At the r2SCAN+rVV10 level, MgIn2SiP4 (I-42m) shows a formation energy of -0.43 eV atom⁻¹.